## a 3-atom Mg cluster on Si(100)-(2×1), with one H on each dimer atom, lowest form found, unreacted with the surface
DFT (PBEsol) results
remark: the same calculation in r2SCAN+rVV10 missed its lab check; the intact adatom is only metastable
binding energy per atom relative to isolated adatoms (positive = bound): 0.23 eV
energy cost of splitting off one atom as an isolated adatom: 0.37 eV